Computed values

isolated slab with 4 metal-atom layers built from bulk P42/nmc Hf0.5Zr0.5O2 in the (110) orientation, indexed using lattice parameters 3.6, 3.6 and 5.2 Å, alternating planes of hafnium and zirconium, uptake of 2 H2O per 26 Å² cell on each face
functional: r2SCAN on r2SCAN+rVV10 geometries
remark: the same calculation in r2SCAN+rVV10 missed its lab check
specific surface energy (mean of both faces, relative to the crystal and free H2O at 0 K): -0.27 J/m2

isolated slab with 6 metal-atom layers built from bulk P42/nmc HfO2 in the (001) orientation, indices based on a 3.6 × 3.6 × 5.2 Å unit cell, 2×1 in-plane supercell, no adsorbates
functional: r2SCAN+rVV10
remark: not checked against measurements; it may have no barrier to the lower form; only metastable
specific surface energy (mean of both faces): 1.78 J/m2
ΔE vs. bulk monoclinic (P21/c): 597.5 meV per cation
E − E_min (E_min: lowest energy found for this film): 49 meV per cation
magnitude of the vacuum-level offset between the two faces: 0.00 eV

slab model of the monoclinic ZrO2 (001) surface (P21/c, free-standing, 4 cation layers), each face losing 2 O per 27 Å² and gaining 2 F for every O lost
functional: r2SCAN on r2SCAN+rVV10 geometries
remark: not checked against measurements
specific surface energy (mean of both faces, relative to the crystal and free HF and H2O at 0 K): -1.10 J/m2
energy measured from bulk monoclinic (P21/c) and reservoirs of free HF and H2O at 0 K: -460.7 meV per cation
energy of the exchange reaction between the bare film and HF, evolving H2O, per O replaced by 2 F (negative if exothermic): -2.222 eV
magnitude of the vacuum-level offset between the two faces: 0.01 eV